We ran r2SCAN meta-GGA on Y3Mg2Au4 (Amm2, orthorhombic) and found that its R at λ = 450 nm is 54 %, its R at λ = 550 nm is 60 %, its R at λ = 633 nm is 58 % and its R at λ = 650 nm is 57 %. We ran r2SCAN meta-GGA on Cu2AlTeSe2 (Cmc2_1, orthorhombic) and found that its volume per atom is 22.9 A^3/atom. When YbCr2Si2 (I4/mmm, tetragonal) is calculated with r2SCAN meta-GGA, the Si–Si nearest-neighbor distance is 2.36 Å, the Cr–Si nearest-neighbor distance is 2.50 Å and the Yb–Si nearest-neighbor distance is 3.04 Å. When C13H9ClOS (P2_1, monoclinic) is calculated with r²SCAN+rVV10, the E_hull is 230 meV atom⁻¹, the cohesion energy is 5.18 eV per atom and the ρ is 1.54 g/cc. We ran r2SCAN meta-GGA on Rh3Zn2Ga (Cmmm, orthorhombic) and found that its colour parameter L* is 75, its a* value is -2, its CIELAB b* is -1 and its C* (CIELAB color) is 2. When Sr3RuN3 (Cmcm, orthorhombic) is calculated with r2SCAN meta-GGA, the Pugh's ductility index (B/G) is 1.78, the compressional wave velocity is 5.13 km/s, the transverse wave speed cT is 2.91 km/s, the average elastic wave velocity vm is 3.23 km/s, the characteristic Debye temperature Θ is 365 K and the minimum phonon thermal conductivity is 0.88 W/m-K. We ran r2SCAN meta-GGA on Na3PaNp3S8 (R-3m, rhombohedral) and found that its effective valence band density of states (300 K) is 5.1e+20 per cm³, its spacing between the uppermost valence band and the next one of like spin is 0.55 eV and its absolute energy difference between the majority- and minority-spin VBMs is 2.51 eV. We ran r2SCAN meta-GGA on Zr3BTe (Cmcm, orthorhombic) and found that its formation energy is -0.81 eV per atom.